r2SCAN+rVV10 run on NiVF₆ [R3̄] finished: electrons' distance to the next band at their edge = 0.12 eV, holes' least distance to the next band, among the states near their edge = 0.72 eV, hole mass in the lightest direction = 25.81 mₑ, hole mass in the heaviest direction = 29.88 mₑ, distance from the holes' edge to the other spin's = 0.00 eV, holes' distance to the next band at their edge = 0.77 eV
the study of a defect (r2SCAN+rVV10, against HSE06's band edges) run on Ag₂CdSnSe₂S₂ [C2], P-for-S substitution finished: defect's formation energy in mid-gap, under the growth that favours it = 1.64 eV
RPBE run on Bi₃Te₄(0001) surface [R3̄m] finished: adsorption energy of CO by RPBE = -0.01 eV, adsorption energy of COOH by RPBE = 0.28 eV, adsorption energy of CO less that of COOH by RPBE = -0.29 eV
DFT-r2SCAN run on Mo26Au [Im-3m], no spin finished: density = 10.53 g/cm³, cohesive energy = 5.49 eV/atom, states at Fermi level = 0.70 per eV per atom
r2SCAN+U+rVV10 run on spinel cadmium iron oxide(100) surface [Fd3̄m] (remark: may be polar) finished: surface energy = 1.59 J/m2
r2SCAN+rVV10 run on AgCu₂SbSe₄ [I4̄] finished: formation energy = -0.17 eV/atom
r2SCAN+rVV10 run on Zr3Cd4 [I4/mmm] finished: volume = 21.2 Å³/atom
DFT-r2SCAN run on BaTi₆O₁₃ (barium hexatitanate) [P1̄] finished: bulk modulus = 137 GPa
DFT-r2SCAN run on Cu2BeSnTe4 [I-4] finished: net magnetic moment = 0.00 μB/atom
DFT-PBEsol run on YZrSn [I4/mmm] finished: shear modulus = 36 GPa, Young's modulus = 95 GPa
DFT-r2SCAN run on Sr₃InO [Pm3̄m] finished: volume = 28.2 Å³/atom
DFT-r2SCAN run on Sr3Cu2Sc2O5S2 [I4/mmm], neutral O vacancy finished: change of the net moment by a vacancy = 0.00 μB